Calculated properties

Cr4GeS8 [F-43m], (100) facet, outermost layer 2 S, subsurface 2 S and 2 Cr by r2SCAN → outward relaxation of surface S atoms relative to the slab center 0.00 Å
Sr(OH)2 [Pnma], (101) surface, ending in half a plane of O over 2 H by r2SCAN → outward relaxation of surface O atoms relative to the slab center 0.04 Å
Bi6IrO12 [R-3], (11-20) surface, ending in Bi over O and BiO by r2SCAN → outward relaxation of surface Bi atoms relative to the slab center -0.16 Å
K2NiF4-type Sr2SnO4 [I4/mmm], (001) facet, outermost layer O, subsurface Sr by r2SCAN → outward relaxation of surface O atoms relative to the slab center -0.01 Å
YCo4B4 [P42/nmc], (101) facet, outermost layer a half-occupied layer of Y2B2, subsurface Co, Co2B3, Co, Co, Co2B3, Co, Y2B2 and Co by r2SCAN → outward relaxation of surface B atoms relative to the slab center -0.29 Å, outward relaxation of surface Y atoms relative to the slab center 0.01 Å
Ti3O [P-31c], (0001) facet, outermost layer a half-occupied layer of O, subsurface 3 Ti by r2SCAN → outward relaxation of surface O atoms relative to the slab center -0.27 Å
Y2Ni2Sn [Immm], (011) facet, outermost layer YNi, subsurface Sn by r2SCAN → outward relaxation of surface Ni atoms relative to the slab center -0.32 Å, outward relaxation of surface Y atoms relative to the slab center -0.04 Å
La2Te5 [Cmcm], (010) facet, outermost layer 2 Te, subsurface La by r²SCAN+rVV10 → outward relaxation of surface Te atoms relative to the slab center 0.00 Å